rigid-ion Morse (force field) run on SnSi₂O₆ (space group C222, No. 21) (remark: doubtful: the cell and its end members may not have kept one structure) finished: mixing energy relative to SiO₂ and SnO₂ in the P6222 structure = 15.36 meV/atom